First-principles data

At the r²SCAN+rVV10 level, one Cs atom on free-standing monolayer h-BN with a six-atom hole (one ring) (adatom at its binding site) shows an atoms-in-molecules (AIM) charge on Cs of 0.82 e, a Hirshfeld magnetic moment of Cs of 0.12 μB, a net spin magnetization of 1 μB, a shortest Cs–N interatomic distance of 3.06 Å and a shortest Cs–B interatomic distance of 3.16 Å.
According to r²SCAN+rVV10, a single Cs adatom on suspended single-layer 1H-MoS2 in which one vertical S pair is replaced by O (adatom at its binding site) has an atoms-in-molecules (AIM) charge on Cs of 0.92 e and a shortest Cs–O interatomic distance of 2.75 Å.